First-principles data

| crystal | symmetry | system | theory | result |
|---|---|---|---|---|
| NbVN$_2$ | Pmma, no. 51 | +1.5% equibiaxial strain in (010) | PBEsol | D(E) averaged from about 0.2 eV below to about 0.2 eV above E$_F$ 0.326 states/eV per atom |
| CsMoF$_3$ | Pm$\bar{3}$m, no. 221 | - | PBE | D(E) averaged from about 0.2 eV below to about 0.2 eV above E$_F$ 1.064 states/eV per atom |
| ZrAgZnC$_2$ | I$\bar{4}$m2, no. 119 | - | r2SCAN | D(E) averaged from about 0.2 eV below to about 0.2 eV above E$_F$ 0.406 states/eV per atom; stiffness matrix element C11 136.1 GPa; stiffness matrix element C12 108.4 GPa; stiffness matrix element C13 59.44 GPa; stiffness matrix element C33 158.6 GPa; stiffness matrix element C44 -1.40 GPa |
| PbRuO$_2$S | P4/mmm, no. 123 | - | PBE | D(E) averaged from about 0.2 eV below to about 0.2 eV above E$_F$ 0.707 states/eV per atom; spin polarization P close to the Fermi level 9.66 % |
| AgMo$_3$ | Cmmm, no. 65 | - | PBE | D(E) averaged from about 0.2 eV below to about 0.2 eV above E$_F$ 0.691 states/eV per atom; Fermi velocity averaged over the Fermi surface 5.615 10⁵ m/s; Hill-averaged shear modulus G$_H$ 42.87 GPa; Young's modulus E in the Hill approximation 119.9 GPa; unscreened plasma energy averaged over polarisation directions 6.396 eV; ρ$_{0λ}$ averaged over transport directions 8.056 10⁻¹⁶ Ω m² |
| ZnZr$_2$ | I4/mmm, no. 139 | - | LDA | D(E) averaged from about 0.2 eV below to about 0.2 eV above E$_F$ 1.118 states/eV per atom; Fermi velocity averaged over the Fermi surface 3.212 10⁵ m/s |
| Ti$_2$PtSe$_2$Te$_4$ | P3m1, no. 156 | -3% strain applied along the [11$\bar{2}$0] axis | optB88-vdW | D(E) averaged from about 0.2 eV below to about 0.2 eV above E$_F$ 0.452 states/eV per atom |
| AuGaAl | F$\bar{4}$3m, no. 216 | +1.5% equibiaxial strain in (001) | WC | D(E) averaged from about 0.2 eV below to about 0.2 eV above E$_F$ 0.296 states/eV per atom; Fermi velocity averaged over the Fermi surface 11.15 10⁵ m/s; strain energy 2.559 meV per atom; average of the two in-plane principal stresses (tension taken as positive) 1.403 GPa |